- Ge2SSe in Pmn2_1, No. 31: DFT-LDA (remark: without LO-TO splitting) ω_max(Γ) 284 cm-1
- pyrargyrite (silver thioantimonite), at 1 GPa: DFT (PBE) lowest Γ-point phonon frequency excluding acoustic modes (imaginary reported as negative) 16.86 cm-1, mean high-frequency relative permittivity 9.377, zero-frequency electronic refractive index (directional average) 3.062; vs experiment: Ag3SbS3 (pyrargyrite, R3c) at ambient pressure: refractive index 3.1 (at 589 nm)
- HfGe3Si2N8 in Pm: MACE-MPA-0 (machine-learned potential) bulk modulus 168 GPa
- alpha-lithium aluminate in R-3m, No. 166, -1% biaxial strain in the (0001) plane: DFT (PBEsol) E_strained − E_unstrained 2.817 meV atom⁻¹, average in-plane stress (σxx + σyy)/2 (tensile > 0) -5.167 GPa
- Be2RuPt in P4/mmm: PW91 lowest Γ-point phonon frequency excluding acoustic modes (imaginary reported as negative) 106.6 cm-1
- Sn3Se4Te2 in P-3m1, No. 164, -1% biaxial strain in the (0001) plane: DFT (r2SCAN) (remark: doubtful: the k-mesh, or the interpolation on it, may be too coarse) density of states within about 0.2 eV of the Fermi energy 0.218 states/eV per atom
- VNbO4 in I-4m2, No. 119: DFT-LDA net magnetization 0.30 Bohr magnetons per atom
- Ta2AsP in P-6m2, No. 187: LDA (VWN) density of states within about 0.2 eV of the Fermi energy 0.162 states/eV per atom
- AlInGa4N6 in Cm, No. 8, +1.5% shear strain between [100] and [010]: DFT (PBE) calculated band gap 1.49 eV
- CdZn4O5 in R3m, No. 160: SevenNet-0 (machine-learned potential) lowest Γ-point phonon frequency excluding acoustic modes (imaginary reported as negative) 40.80 cm-1
- WMoO6 in Cmm2, No. 35: HSE06@PBE calculated direct gap Eg,dir 2.757 eV
- AlB2N2Sb in Cm: DFT (r2SCAN) (remark: doubtful: it includes the strain energy of another functional's geometry) ΔHf -0.20 eV per atom
- LaAs3O8 in Cm, No. 8, at 3 GPa: DFT-LDA directionally averaged hole effective mass (harmonic mean) 1.793 m_0
- CdIn2GeO6 in R3, No. 146: PBE+D3 mean atomic volume 12.5 Å³/atom
- PtNiCu3 in P3m1: EAM (force field) mean atomic volume 13.0 Å³/atom
- Al2PSb in P-4m2, No. 115, on the lattice of Al2AsSb: HSE03 calculated band gap 1.10 eV
- Cu3Au-type Ni3Pt: DFT (r2SCAN) net magnetization 0.73 Bohr magnetons per atom; vs experiment: saturation moment per atom 0.38 μB (Cu3Au type (L1_2), ordered, annealed, ordered; extrapolated to 0 K)
- InAlPSb in P3m1, -2% biaxial strain in the (11-20) plane: DFT (r2SCAN) density of states within about 0.2 eV of the Fermi energy 0.041 states/eV per atom
- MgMnSeTe in Pmm2, No. 25: DFT-LDA directionally averaged hole effective mass (harmonic mean) 0.771 m_0, largest atomic spin magnetic moment 4.459 μ_B
- RuCo2PdSi8 in P4/mmm, No. 123: PET-OMAD-S (machine-learned potential) mean atomic volume 13.8 Å³/atom
- SrMgS2 in R-3m: LAK mean atomic volume 22.6 Å³/atom
- SnHfSiO6 in P2: DFT (PBE) crystallographic density Dx 3.811 g/cm^3, average nearest-neighbour interatomic distance 1.770 Å, lattice parameter a 5.635 Å, b 6.356 Å, lattice parameter c 5.741 Å, ∠(a, c) of the conventional cell 116.8 degrees
- gallium telluride in R3m, No. 160: DFT (r2SCAN) (remark: doubtful: it includes the strain energy of another functional's geometry) ΔHf -0.44 eV per atom; vs experiment: GaTe (C2/m): formation enthalpy -78 kJ/mol, or -0.40421 eV/atom (298 K, calorimetry)
- palladium diselenide, ultrathin sheet: DFT (r2SCAN) average nearest-neighbour interatomic distance 2.406 Å, distance between the outermost atomic planes 1.495 Å, lattice parameter a 5.682 Å, b 5.869 Å, average distance from the Se site to its 3 nearest neighbors 2.425 Å
- Ga5AlP6 in P3m1, No. 156: hybrid DFT (HSE06) calculated band gap 2.19 eV
- lanthanum hexaboride in Pm-3m, No. 221: PET-MAD-S 1.6 (machine-learned potential) (remark: without LO-TO splitting) ω_max(Γ) 1032 cm-1; vs experiment: highest zone-centre phonon 1256 cm⁻¹ (single crystal, A1g mode, highest of the Raman-active modes, Raman scattering)
- cubic Mn3Ga in Fm-3m, No. 225, +1.5% uniaxial strain along [110]: MACE-MPA-0 (machine-learned potential) E_strained − E_unstrained 1.258 meV atom⁻¹, uniaxial stress (tension positive) 2.257 GPa
- PtCu2Al3 in Fmm2, No. 42: EAM (force field) (remark: without LO-TO splitting) ω_max(Γ) 331 cm-1
- Na3Cd2 in P4/mmm, No. 123, at 2 GPa: DFT (PBEsol) mean atomic volume 24.5 Å³/atom
- Ba2RuTaO6 in Fm-3m, No. 225, +3% uniaxial strain along [001], other dimensions held: DFT (PBEsol) density of states within about 0.2 eV of the Fermi energy 0.357 states/eV per atom, spin polarization near the Fermi level -78.16 %, largest atomic spin magnetic moment 0.739 μ_B, E_strained − E_unstrained 10.76 meV atom⁻¹, uniaxial stress (tension positive) 8.878 GPa
- InGaAlP3 in P3m1, No. 156: DFT (PBE) lowest Γ-point phonon frequency excluding acoustic modes (imaginary reported as negative) 58.69 cm-1
- HfTiNbN3 in Imm2, No. 44, +4.5% shear strain between [010] and [100]: DFT (PBEsol) average nearest-neighbour interatomic distance 2.156 Å, min. Hf–1NN distance 2.168 Å, maximum first-shell Hf–neighbour separation r_max 2.200 Å